* monoclinic HfO2, pair made of a La-for-Hf substitution and an Al-for-Hf substitution, net charge -2 e: r2SCAN (remark: such values missed their lab check, which had only other elements; the frozen core may make Hf's shifts 10 to 20% too large) initial-state Hf 4f binding-energy shift from the perfect crystal (one atom 2.9 Å from the defect's centre) -0.71 eV, initial-state Hf 4f binding-energy shift from the perfect crystal (one atom 3.0 Å from the defect's centre) -0.44 eV
* HfSiO4 (I41/amd), Al on Si's site next to P on Si's site, charge 0: r2SCAN (remark: such values missed their lab check, which had only other elements) initial-state Hf 4f binding-energy shift from the perfect crystal (mean over 2 atoms 2.8 Å from the defect's centre) -0.08 eV, initial-state Hf 4f binding-energy shift from the perfect crystal (one atom 4.1 Å from the defect's centre, the lower in value of 2 sorts there) -0.25 eV, initial-state Hf 4f binding-energy shift from the perfect crystal (one atom 4.1 Å from the defect's centre, the higher in value of 2 sorts there) 0.21 eV
* ordered Hf0.5Zr0.5O2 (Pc), pair made of a Sr-for-Hf substitution and a C-for-O substitution, polar orthorhombic polymorph, (001) planes occupied alternately by hafnium and zirconium, defect of net charge -2 at the oxygen position 2.12 to 2.24 Å from 2 Hf and 2.15 to 2.26 Å from 2 Zr: r2SCAN (remark: such values missed their lab check, which had only other elements; the frozen core may make Hf's shifts 10 to 20% too large) initial-state Hf 4f binding-energy shift from the perfect crystal (one atom 2.6 Å from the defect's centre) -0.96 eV